With r2SCAN+rVV10, we obtain for W2CrSe4Te2 in P3m1 (remark: not the ground state; doubtful) a volume of 22.4 A^3/atom.
With HISS, we obtain for Ga3AlN3Sb in R3m a volume of 14.8 A^3/atom.
With r2SCAN+SOC, we obtain for Nb2W2CN3 in P3m1 a volume of 10.5 A^3/atom.
With DFT-HSE06, we obtain for Sc3SiC in Pm-3m a volume of 17.2 A^3/atom.